Computed values

Task: estimate the PBEsol result for polar orthorhombic (Pca21) HfO₂ with Ga on 18.8% of the cation sites and compensating vacancies on 4.69% of the O sites (fully relaxed, one Hf₂₆Ga₆O₆₁ special quasirandom structure (SQS), single-domain, x_1 along the long axis and x_3 along P, with P referenced to fluorite) (remark: not checked against measurements).
Answer: piezoelectric coefficient d33 -3.8 pm/V, piezoelectric coefficient d31 -1.1 pm/V, piezoelectric coefficient d32 -1.8 pm/V, piezoelectric coefficient d15 -0.9 pm/V, piezoelectric coefficient d24 6.6 pm/V and effective d33,f of a film clamped by its substrate, along c -4.67 pm/V

Task: estimate the RPBE//r²SCAN+rVV10 result for the reaction H(surface) + 1/2 Cl2(g) → Cl(surface) + 1/2 H2(g) on Si(110) with one H on every top Si atom after H→Cl exchange of 9.6 per nm² (simulation cell with a 1.25 nm² cross-section parallel to the surface) (remark: r2SCAN+rVV10 missed its lab check on metals).
Answer: mean energy of reaction for building up this coverage from zero -1.17 eV

Task: estimate the rev-vdW-DF2//r²SCAN+rVV10 result for GaEt3 adsorbed on bare monoclinic HfO2(-111) (associative (non-dissociative) adsorption at 0.76 nm⁻²) (remark: not checked against measurements).
Answer: adsorption energy E_ads (negative = exothermic) -1.46 eV

Task: estimate the RPBE//rev-vdW-DF2 result for a (111)-oriented CuAl surface (C2/m, No. 12) (outer planes as cut: Al2/Cu/AlCu/Cu at depths of 0.0/0.8/1.1/1.4 Å, axes: 12.1 × 4.1 × 6.9 Å) (remark: not checked against measurements).
Answer: surface energy γ (at mid-range chemical potentials) 1.41 J m-2

Task: estimate the r²SCAN+rVV10//PBE0-D3(BJ) result for the gas-phase reaction SiH3N(C(CH3)(NCH(CH3)2))(CH(CH3)2) → CH3CH(CH3)NC(CH3)NC(CH3)CH3 + SiH4 (remark: not checked against measurements).
Answer: reaction enthalpy ΔrH at T = 298 K 130.7 kJ/mol

Q: What does ωB97M-V/C-PCM//B3LYP-D4 give for the aqueous cleavage of the Ge-Ge bond of GeH2F-GeH3 (a cluster model of germanium) by HF (3 further explicit waters, etchant at 1 mol/L, associative path) (remark: this method missed its lab check)?
A: The relative Gibbs energy of the pre-reactive complex (25 °C, separated reactants as zero) is 34.2 kJ/mol, the free energy ΔG of the reaction intermediate referenced to infinitely separated reactants (adduct, 25 °C) is 54.8 kJ/mol, the ΔG‡ measured from the separated reactants at 25 °C (TS2: Ge–Ge scission and H transfer) is 144.9 kJ/mol and the product-complex free energy at 25 °C, referenced to the free reactants is 13.6 kJ/mol.

Task: estimate the r2SCAN result for a Ga atom (bonded to 4 O; 3.30 Å from the defect) at an O vacancy holding one H (charge +1; as H on metal; the missing O was bonded to 1 Ga and 2 Zn; nearest metals Ga at 1.7 Å, Zn at 2.2 Å, Zn at 2.3 Å, Ga at 3.2 Å and Ga at 3.4 Å) in am-InGaZnO₄ (remark: such values missed their lab check; a learned potential made the glass).
Answer: ⁷¹Ga quadrupolar coupling constant C_Q 24.0 MHz and EFG asymmetry parameter η 0.20

Task: estimate the harmonic transition-state theory on optB88-vdW//rev-vdW-DF2 result for the reaction cyclo[C(CH2CH3)(SiCl3)CHCHCHCH]* → (EtCp)* + SiCl3* on Ni/Si-terminated NiSi(010) (axes b < a < c) (remark: the same calculation in rev-vdW-DF2 missed its lab check on barriers; the barrier may be too low, as DFT didn't follow the whole path).
Answer: log10 of the forward rate constant in s⁻¹ at 200 °C -3.4, log10 of the forward rate constant in s⁻¹ at 300 °C -0.2, log10 of the forward rate constant in s⁻¹ at 400 °C 2.0, log10 of the reverse reaction rate per site in s⁻¹ at unit coverages and 300 °C -7.7 and reactive sticking coefficient at 300 °C (log10) -2.1

Q: What does r2SCAN give for YNi₂Si₂ (I4/mmm, No. 139) (DFT-r2SCAN optimised crystal structure)?
A: The a-axis ρ₀λ figure of merit in the constant-mean-free-path approximation is 11.7 ×10⁻¹⁶ Ω m², the c-axis ρ₀λ figure of merit in the constant-mean-free-path approximation is 8.42 ×10⁻¹⁶ Ω m² and the resistivity scaling figure of merit ρλ (constant-λ approximation, from orientation-averaged σ) is 10.3 ×10⁻¹⁶ Ω m².

Task: estimate the DD-r²SCAN result for a substitutional Ag impurity at the Sn site in rutile SnO₂ (P4₂/mnm, No. 136) (most stable geometry for each charge state) (remark: not checked against measurements).
Answer: minimum principal component of the elastic dipole tensor, charge state +1, Fermi level at the valence band maximum (positive for expansion) -8.2 eV, middle eigenvalue of the elastic dipole tensor, charge state +1, EF at the valence band maximum (positive for lattice expansion) -4.0 eV and maximum eigenvalue of the elastic dipole tensor Pij for q = +1 and EF = E_VBM (positive = expansive) -2.8 eV

Q: What does HSE06 ΔSCF on r²SCAN geometries give for a hafnium–oxygen divacancy in HfZrO₄ (Pc, No. 7) (polar orthorhombic phase, Hf and Zr in alternate (001) planes, charge -2, on the O site with 2 Hf at 2.04 to 2.13 Å and 1 Zr at 2.17 Å, atom: Hf with 6 O at 2.00 to 2.23 Å, 2.3 Å from the defect) (remark: such values missed their lab check, which had only other elements; the frozen core may make Hf's shifts 10 to 20% too large)?
A: The binding-energy shift of the Hf 4f photoemission peak from its position in the defect-free material is -0.15 eV.

Task: estimate the transition-state theory on HSE06-D3(BJ)//r²SCAN+rVV10 result for the reaction O-H* + MoO2Cl2 → O-MoO2Cl* + HCl at a full inhibitor layer of bis(dimethylamino)dimethylsilane (bound by SiMe2(NMe2)2 + H* → SiC4H12N* + C2H7N; 1.8 per nm²), less one molecule per cell, on amorphous Al₂O₃ with 7.2 OH/nm² (surface cell area 1.11 nm², p = 10 Pa) (remark: not checked against measurements; one patch of a glass that a learned potential made; the slab has a lower form; with estimated vibrations).
Answer: log10 of the site-normalized net reaction rate in s⁻¹ at 250 °C, with competing channels neglected 4.2, log10 of the site-normalized net reaction rate in s⁻¹ at 400 °C, with competing channels neglected 4.1 and log10 of the site-normalized net reaction rate in s⁻¹ at 550 °C, with competing channels neglected 4.0

Q: What does r2SCAN give for an extra O atom in amorphous TaC (in one cell, at the highest saddle of the easiest endless path, with nearby atoms Ta 1.95, Ta 1.96, Ta 1.99 Å away, without zero-point energy) (remark: not checked against measurements; the glass itself settled at a site, which makes this unsure; a most stable site has a host atom moved to another place, and a lower one may have been missed; for H in metallic glasses such barriers are mostly above the measured ones; a learned potential made the glass)?
A: The energy barrier to diffusion E_diff is 3.54 eV.

Task: estimate the rev-vdW-DF2 result for one Zn atom in Pd(111) (substitutional site, top surface layer) (remark: this method missed its lab check on pure metals).
Answer: reaction energy ΔE for host + Zn(s) → Zn-substituted host + Pd(s) -1.52 eV and segregation energy E_seg with respect to the same type of site at a depth of 4.5 Å (negative if this site is favoured) -0.04 eV

Task: estimate the DD-RSH-CAM result for a substitutional Co impurity at the B site in cubic BP (remark: this method missed its lab check on levels).
Answer: free-to-bound emission linewidth at 300 K (electron capture in charge state 0) 0.25 eV

Task: estimate the r2SCAN result for substitutional Ti on the Zr site in the TiN(001)/m-ZrO₂(010)/TiN(001) MIM stack, O-rich by 5.5 per nm² (monoclinic ZrO₂ region, 3.1 Å away from the last atomic plane of the electrode at interface 1, bonded to 7×O, 9.2×10¹³ cm⁻²) (remark: one site in one model; another form of the defect shifts it differently; only its sign was checked against measurements).
Answer: electron barrier shift (positive for an increase in effective work function) -0.05 eV

Task: estimate the DD-PBE0 on HSE06 geometries result for a substitutional P impurity at the N site in β-Si₃N₄ (charge +1, spin 1/2, on the N site with 3 Si at a mean 1.73 Å, about C3h symmetry, nucleus: N with 3 Si at 1.76 Å, 2.78 Å from the atom with the most spin, mean of 2 alike) (remark: this charge is never the stable one).
Answer: isotropic ¹⁴N hfcc 17.3 MHz, ¹⁴N anisotropic hyperfine constant b (A∥ = a + 2b) 6.11 MHz, e²Qq/h (¹⁴N) -1.69 MHz and integrated spin magnetization in the atom's Voronoi volume 0.116 electrons

Task: estimate the HSE06 + transition-state theory with a kT/h prefactor result for a Ge dangling bond (backed by two Ge and one O) near the interface of GeO2 on Ge(001) (0.9 Å into the Ge from interface 1, total charge 0, reaction: Ge-H + HF → Ge-F + H2) (remark: one path at one site in one model; not checked against measurements).
Answer: base-10 logarithm of the zero-point-corrected forward rate in s⁻¹ at 125 °C -8.0, base-10 logarithm of the zero-point-corrected forward rate in s⁻¹ at 400 °C 0.8, zero-point-corrected log10 of the reverse reaction rate in s⁻¹ at 125 °C -8.8 and zero-point-corrected log10 of the reverse reaction rate in s⁻¹ at 400 °C 0.3

Q: What does rev-vdW-DF2 give for a (110)-oriented RhSi surface (Pnma, No. 62) (outer planes as cut: Si/Rh2/Si/Si at depths of 0.0/0.5/1.0/1.4 Å, axes: 5.6 × 3.1 × 6.4 Å) (remark: not checked against measurements)?
A: The vacuum work function is 4.84 eV.

Task: estimate the ωB97X-D3(BJ) result for the reactant complex of the gas-phase protolysis CuCl + (CH3)3CNH2 → Cu((CH3)3CNH) + HCl (multiplicity: singlet).
Answer: molar entropy at 298 K and 1 bar referenced to the isolated reactants -153.2 J/(mol K) and sum of Hirshfeld atomic charges Σq over the fragment from reactant 1 -0.24 e

Task: estimate the HSE06 result for an O vacancy with added 2 H near the interface of amorphous SiO2 on amorphous InGaZnO4 (model 2) (2.3 Å into the amorphous InGaZnO4 from interface 1) (remark: one site in one model; includes a wider rearrangement of the stack; not checked against measurements).
Answer: energy required to remove 2 H as free atoms, with the charge staying at 0 5.06 eV

Task: estimate the scalar-relativistic ωB97M-V result for an isolated neutral Mg–La atom pair (pair energy minus the sum of the isolated-atom energies, lowest state found) (remark: not checked against measurements).
Answer: interatomic potential at 2 Å 4.716 eV, interatomic potential at 2.2 Å 2.491 eV, interatomic potential at 2.4 Å 1.198 eV, interatomic potential at 2.6 Å 0.479 eV and interatomic potential at 2.8 Å 0.099 eV

Task: estimate the LAK on r²SCAN geometries result for Si₃Ge (space group P-4m2) in which Sb replaces 6.25% of the Ge atoms (7.5×10²⁰ cm⁻³) (non-SOC calculation, ordered alloy host at its undoped r2SCAN lattice constants, periodic neutral impurity array) (remark: not checked against measurements).
Answer: VBM shift upon doping, with host-core alignment -0.044 eV, valence-band-edge spectral weight after doping 100 %, Sb contribution to the valence band maximum 2.6 %, dopant-induced CB edge shift (host-core reference) -0.115 eV, remaining spectral weight at the bottom of the conduction band 95 % and Sb contribution to the conduction band minimum 6.4 %

Task: estimate the ωB97M-V//ωB97X-D3(BJ) result for the reactant complex of the gas-phase protolysis MoO2Cl2 + (CH3)2NNH2 → MoO2(CH3N(CH3)NH)Cl + HCl (multiplicity: singlet) (remark: not checked against measurements).
Answer: enthalpy at 298 K with respect to the infinitely separated reactants -88.1 kJ/mol

Q: What does PW6B95-D3(BJ)//ωB97X-D3(BJ) give for the gas-phase protolysis TiBr4 + (CH3)3CNH2 → Ti((CH3)3CNH)Br3 + HBr (remark: the same calculation in ωB97M-V missed its lab check on activation energies)?
A: The ΔH‡ (298 K, singlet path, vs. separated reactants) is 49.7 kJ/mol.

Task: estimate the harmonic transition-state theory on rev-vdW-DF2 result for the surface reaction Al(CH₃)₂I_ads → Al(CH₃)₂_ads + I_ads on single-crystal Mo(111) (remark: this method missed its lab check on barriers).
Answer: log10 of the forward rate constant in s⁻¹ at 200 °C 11.2, log10 of the forward rate constant in s⁻¹ at 300 °C 11.4, log10 of the forward rate constant in s⁻¹ at 400 °C 11.5, log10 of the reverse reaction rate per site in s⁻¹ at unit coverages and 300 °C 7.0 and reactive sticking coefficient at 300 °C (log10) 0.0

Q: What does HSE06 give for a Si atom (bonded to 4 O at 1.61 to 1.63 Å; 5.3 Å into the amorphous SiO2 from the interface) in a stack of SiO2 on Si(001) (remark: one small model of the interface)?
A: The ground-state IAO charge of Si is 1.84 e.

Q: What does PBE0-D3(BJ)/SMD//B3LYP-D4 give for Ge–H cleavage of Ge(GeH₃)₂F-H by OH⁻ (germanium cluster model, aqueous) (3 extra explicit H2O, [etchant] = 1 M, associative pathway) (remark: this method missed its lab check; the change with temperature is unreliable; rough, as its top isn't a saddle; ωB97M-V's barriers for Ge and SiGe are far above those from measured etch rates)?
A: The common logarithm of the transition-state theory (TST) rate per bond per second in 1 molar etchant at 80 °C is -2.6.

Q: What does optB86b-vdW give for a 5-layer stack of WS2 in AbA BcB CbC BaB AbA stacking (sites lettered from the bottom, anions in capitals) (remark: not checked against measurements)?
A: The in-plane lattice parameter a constrained to the monolayer value is 3.168 angstrom, the interlayer E_bind (per interface) is 25.26 meV/Å^2, the potential step (top vacuum minus bottom vacuum) is -115.2 mV and the OOP 2D polarization (positive when pointing up) is -1.020 pC/m.

Task: estimate the r²SCAN+rVV10//rev-vdW-DF2 result for AlHF2 adsorbed on Al-terminated RuAl(100) (remark: the same calculation in rev-vdW-DF2 missed its lab check).
Answer: E_ads (negative if bound) -2.74 eV and formation energy w.r.t. Al(s) + HF(g) + H₂(g) -4.91 eV

Q: What does PBEsol + Boltzmann transport with a constant relaxation time give for cubic Laves phase HfNi₂ (DFT-r2SCAN optimised crystal structure) (remark: the same calculation in r2SCAN missed its lab check on Hall coefficients for a constant mean free path; the mean Hall coefficient's sign depends on the scattering that is assumed)?
A: The ordinary low-field Hall coefficient RH at 295 K (negative for electrons) is 3.10 ×10⁻¹⁰ m³/C.

Q: What does HSE06-D3(BJ)//r²SCAN+rVV10 give for the reaction Sc* + F* + SiCl4(g) → ScCl* + SiFCl3(g) at a top Sc atom (originally bonded to 5 F) on ScF₃(100) slab at its fivefold-coordinated site (simulation cell with a 1.62 nm² cross-section parallel to the surface) (remark: not checked against measurements)?
A: The reaction energy ΔE for taking up the ligand is -0.39 eV.